First-principles data

With r2SCAN+rVV10//rev-vdW-DF2, we obtain for the elementary step CH<sub>2</sub>C(C)C(C)CHCHCC* + * → CH<sub>2</sub>C(C)C(C)CHCHC* + C* on Ru(0001) (remark: not checked against measurements) an energy change of the surface reaction, each species adsorbed on its own of -0.74 eV.
Calculations on MoOBr<sub>2</sub>(a) → MoBr<sub>2</sub>(a) + O(a) on the Mo(111) facet with rev-vdW-DF2 (remark: this method puts whole depositions too far uphill) yield an energy change of the surface reaction, each species adsorbed on its own of -0.05 eV.